Calculated properties

[DFT-r2SCAN] HfWSi2C4 (space group P3m1), Ge replacing C (next to 4 Si), 1-in-16 replacement: lattice parameter along the a axis = 3.282 Å, c-axis length = 11.02 Å, ⟨dNN⟩ (dopant site, 4-fold coordination) = 2.262 Å, relative variation of the volume per atom = 4.682 %
[PET-MAD-S 1.6 (machine-learned potential)] B4PAs2Sb(010) (space group Cm), t_film = 5.1 Å: E_surf = 1.50 J/m^2
[r2SCAN+SOC] La14InSn (space group P4/mmm), neutral La vacancy (site 1 of 5), 32-atom cell, from the pure elements (remark: doubtful: it includes the strain energy of another functional's geometry): formation enthalpy = 1.41 eV
[DFT-r2SCAN] RuO2 (space group P42/mnm), Ge substituting for Ru, 1 in 8: DOS near EF (about ±0.4 eV) = 0.580 states/eV per atom
[PET-MAD-S 1.6 (machine-learned potential)] Cd3HgS2Se2 (space group R3m), Ga substituting for Hg, 1 in 4: ΔE_sub = -0.92 eV
[DFT-r2SCAN] Ga2Se3 (space group I41md), Sb substituting for Se (3-fold site), 1 in 24: calculated largest eigenvalue gap in the neighborhood of the Fermi level = 1.450 eV, calculated energy gap between occupied and unoccupied states = 0.000 eV; vs lab value: undoped Ga2Se3 (phase not stated): band gap 2.0 eV
[DFT-r2SCAN] Ta3NbV(010) (space group C2/m), t_film = 4.5 Å: vacuum work function = 4.53 eV
[MS1] Hf3ZrSe6Te2 (space group P2/m), neutral H in an interstitial position, 24-atom simulation cell, with respect to the elemental phases (remark: doubtful: it includes the strain energy of another functional's geometry): formation enthalpy = 0.85 eV
[N12] Pd4Ni2Ge2Si (space group Amm2) (remark: doubtful: it includes the strain energy of another functional's geometry): ΔEf = -0.69 eV atom⁻¹
[DFT-HSE06] Cs2LiCoC6N6 (space group Fm-3m), neutral vacant N site, 32-atom simulation cell, with respect to the elemental phases (remark: doubtful: it includes the strain energy of another functional's geometry): formation enthalpy = 5.06 eV
[DFT-PBEsol] hexagonal Pd2Ge, Pb replacing Pd (11-fold site), with 16.7% lead: DOS near EF (about ±0.4 eV) = 0.360 states/eV per atom
[DFT-PBEsol] GaAl5(11-20) (space group P-6m2), t_film = 8.5 Å: E_surf = 0.97 J/m^2